First-principles data

formula	system	theory	shortest bond from adsorbate N to surface Ru [Å]
N2 adsorbed on bare Ru(0001)	coverage 0.99 per nm², intact	RPBE	1.99